First-principles data

Compound  Theory  Remark  Binding energy of the free neutral atom to the sheet (positive if bound) [eV]
Cs adsorbed on free-standing single-layer h-BN  rev-vdW-DF2  the electrons may not be bound; not checked against measurements  0.26
an adatom of Pd on free-standing monolayer 1T-SnSe2  r2SCAN+rVV10  the adatom has sunk in, nearly as a split interstitial; not checked against measurements  3.93
atomic fluorine adsorbed on suspended monolayer 2H-WSe₂ subjected to 2% equibiaxial tension  rev-vdW-DF2  not checked against measurements  1.92
F adatom (on S face) on free-standing Janus 2H-WSSe monolayer  rev-vdW-DF2  not checked against measurements  1.74
an adatom of Cl on free-standing monolayer WS2 (2H) under 4% biaxial tension  r2SCAN+rVV10  not checked against measurements  0.84